DFT results

crystal, space group, functional, bulk modulus B [GPa]
orthorhombic Ir5Os2Re2Ru3, Amm2, DFT-r2SCAN, 382
tetragonal CsMgMnSb2, P42/mmc, DFT-r2SCAN, 20